Simulation summary

Crystal; Symmetry; Method; Result
FePdPt2; P4/mmm, tetragonal; r2SCAN; "interband contribution to ε2 at 3 eV 13; interband contribution to ε2 at 5 eV 5.5"
ZrCu4Ag; F-43m, cubic; r2SCAN; "interband contribution to ε2 at 3 eV 12; interband contribution to ε2 at 5 eV 8.7"
Ag5In3; Cmmm, orthorhombic; r2SCAN; "interband contribution to ε2 at 3 eV 6.0; interband contribution to ε2 at 5 eV 3.0"
Sr3PtIn; C2/m, monoclinic; r2SCAN; "interband contribution to ε2 at 3 eV 5.2; interband contribution to ε2 at 5 eV 3.6"
Li2ZrGeTe4; P2/m, monoclinic; r2SCAN+rVV10; "interband contribution to ε2 at 0.5 eV 0.07; interband contribution to ε2 at 0.75 eV 1.7; interband contribution to ε2 at 1 eV 5.7; interband contribution to ε2 at 1.25 eV 6.7; interband contribution to ε2 at 1.5 eV 19; interband contribution to ε2 at 2 eV 9.6"
Co2AlSi; P4/mmm, tetragonal; r2SCAN; "interband contribution to ε2 at 0.5 eV 13; interband contribution to ε2 at 0.75 eV 6.7; interband contribution to ε2 at 1 eV 5.5; interband contribution to ε2 at 1.25 eV 6.4; interband contribution to ε2 at 1.5 eV 6.9; interband contribution to ε2 at 2 eV 9.0"
Sr2NiRuIn4; Amm2, orthorhombic; r2SCAN; "interband contribution to ε2 at 0.5 eV 68; interband contribution to ε2 at 0.75 eV 39; interband contribution to ε2 at 1 eV 33; interband contribution to ε2 at 1.25 eV 22; interband contribution to ε2 at 1.5 eV 17; interband contribution to ε2 at 2 eV 13"
nickel disulfide; P21/c, monoclinic; r2SCAN+rVV10; "interband contribution to ε2 at 3 eV 12; interband contribution to ε2 at 5 eV 7.1"
La6Ga2ON; Fm-3m; r2SCAN+rVV10; "interband contribution to ε2 at 0.5 eV 12; interband contribution to ε2 at 0.75 eV 26; interband contribution to ε2 at 1 eV 28; interband contribution to ε2 at 1.25 eV 26; interband contribution to ε2 at 1.5 eV 37; interband contribution to ε2 at 2 eV 18"
Zr6NiZn2; P-62m, hexagonal; r2SCAN; "interband contribution to ε2 at 0.5 eV 94; interband contribution to ε2 at 0.75 eV 50; interband contribution to ε2 at 1 eV 34; interband contribution to ε2 at 1.25 eV 26; interband contribution to ε2 at 1.5 eV 24; interband contribution to ε2 at 2 eV 25"
SrAu10Ga2; Fmmm; r2SCAN; "interband contribution to ε2 at 0.5 eV 94; interband contribution to ε2 at 0.75 eV 74; interband contribution to ε2 at 1 eV 57; interband contribution to ε2 at 1.25 eV 41; interband contribution to ε2 at 1.5 eV 29; interband contribution to ε2 at 2 eV 16"
Sc4Ru7Ge6; Im-3m, cubic; r2SCAN; "interband contribution to ε2 at 3 eV 19; interband contribution to ε2 at 5 eV 8.4"
Mg3Sc4S8; C2/m, monoclinic; r2SCAN; "interband contribution to ε2 at 0.5 eV 0.84; interband contribution to ε2 at 0.75 eV 2.0; interband contribution to ε2 at 1 eV 1.7; interband contribution to ε2 at 1.25 eV 0.96; interband contribution to ε2 at 1.5 eV 1.3; interband contribution to ε2 at 2 eV 0.76"
VFePd4; Pmmm; r2SCAN; "interband contribution to ε2 at 0.5 eV 79; interband contribution to ε2 at 0.75 eV 50; interband contribution to ε2 at 1 eV 39; interband contribution to ε2 at 1.25 eV 41; interband contribution to ε2 at 1.5 eV 45; interband contribution to ε2 at 2 eV 36"
Y6Ag5Sb; Immm, orthorhombic; r2SCAN; "interband contribution to ε2 at 0.5 eV 73; interband contribution to ε2 at 0.75 eV 37; interband contribution to ε2 at 1 eV 26; interband contribution to ε2 at 1.25 eV 17; interband contribution to ε2 at 1.5 eV 16; interband contribution to ε2 at 2 eV 12"
BaNiRhGe2; I-4m2, tetragonal; r2SCAN; "interband contribution to ε2 at 0.5 eV 48; interband contribution to ε2 at 0.75 eV 29; interband contribution to ε2 at 1 eV 20; interband contribution to ε2 at 1.25 eV 18; interband contribution to ε2 at 1.5 eV 22; interband contribution to ε2 at 2 eV 12"
LaAgGa; P-6m2, hexagonal; r2SCAN; "interband contribution to ε2 at 3 eV 8.8; interband contribution to ε2 at 5 eV 6.1"
AuBi; Cmcm, orthorhombic; r2SCAN; "interband contribution to ε2 at 0.5 eV 61; interband contribution to ε2 at 0.75 eV 44; interband contribution to ε2 at 1 eV 29; interband contribution to ε2 at 1.25 eV 24; interband contribution to ε2 at 1.5 eV 28; interband contribution to ε2 at 2 eV 21"
Mg3PdSn; Pmma; r2SCAN; "interband contribution to ε2 at 3 eV 10; interband contribution to ε2 at 5 eV 3.0"
Zr2NiPdAg2In2; P-4m2, tetragonal; r2SCAN; "interband contribution to ε2 at 0.5 eV 21; interband contribution to ε2 at 0.75 eV 33; interband contribution to ε2 at 1 eV 33; interband contribution to ε2 at 1.25 eV 26; interband contribution to ε2 at 1.5 eV 21; interband contribution to ε2 at 2 eV 13"
KAu4Sn2; I-4c2, tetragonal; r2SCAN; "interband contribution to ε2 at 3 eV 11; interband contribution to ε2 at 5 eV 4.0"
La4AsTe3; Cmmm; r2SCAN+rVV10; "interband contribution to ε2 at 0.5 eV 48; interband contribution to ε2 at 0.75 eV 15; interband contribution to ε2 at 1 eV 5.1; interband contribution to ε2 at 1.25 eV 2.6; interband contribution to ε2 at 1.5 eV 2.1; interband contribution to ε2 at 2 eV 2.3"
Pt9Zn2Sb; P4/mmm, tetragonal; r2SCAN; "interband contribution to ε2 at 0.5 eV 53; interband contribution to ε2 at 0.75 eV 25; interband contribution to ε2 at 1 eV 32; interband contribution to ε2 at 1.25 eV 35; interband contribution to ε2 at 1.5 eV 44; interband contribution to ε2 at 2 eV 44"
InSb2Se; R3m; r2SCAN+rVV10; "interband contribution to ε2 at 0.5 eV 0.55; interband contribution to ε2 at 0.75 eV 1.5; interband contribution to ε2 at 1 eV 12; interband contribution to ε2 at 1.25 eV 19; interband contribution to ε2 at 1.5 eV 14; interband contribution to ε2 at 2 eV 23"